Ca₃BN₂I₃ (space group R32) | r2SCAN+SOC | spin splitting of the valence band: 31 meV | spin-orbit-induced spin splitting in the conduction band: 0.00 meV
CsP₂IO₈ (space group C2/m) | r2SCAN | formation enthalpy: -1.68 eV atom⁻¹
LaMnCo₂ (space group R3̄m) | r2SCAN | theoretical electronic band gap: 0.00 eV
Sr₃Zn₂In₃ (space group Cmcm) | r2SCAN | interband contribution to ε2 at 0.5 eV: 51 | interband contribution to ε2 at 0.75 eV: 29 | interband contribution to ε2 at 1 eV: 19 | interband contribution to ε2 at 1.25 eV: 25 | interband contribution to ε2 at 1.5 eV: 26 | interband contribution to ε2 at 2 eV: 17
ScHf₅N₅ (space group C2/m) | r2SCAN | modulus of elasticity in shear: 143 GPa | Young's modulus: 357 GPa | Poisson's ratio σ: 0.25 | ρ: 12.1 g/cm3 | modulus of hydrostatic compression: 240 GPa | A^U: 0.06
SrTe (space group P6₃/mmc) | r2SCAN shifted to the HSE06 gap+SOC | long-wavelength refractive index: 2.31 | clamped-ion dielectric permittivity ε(∞): 5.33 | index of refraction at 589 nm: 2.48 | static electronic birefringence: 0.033 | birefringence at a wavelength of 589 nm: 0.030 | absorption threshold for vertical transitions at α = 1 μm⁻¹: 2.90 eV; vs observed: SrTe (Fm-3m): refractive index 2.408 (at 589 nm)
Ag2CoAlF7 (space group P-1) | r2SCAN+U | effective density of states at the valence band edge at 300 K: 5.5e+20 cm^-3 | energy separation to the next valence band of the same spin: 0.02 eV | depth of the opposite-spin valence-band top below the VBM: 0.01 eV
KNa4Ag3F12 (space group Im-3) | r2SCAN (remark: metallic, and in good metals electrons carry most of the heat) | bulk/shear modulus ratio: 2.48 | speed of sound (longitudinal): 4.10 km/s | vt: 2.10 km/s | Debye velocity: 2.35 km/s | Debye temperature TD: 291 K | lower limit of lattice thermal conductivity: 0.80 W/m·K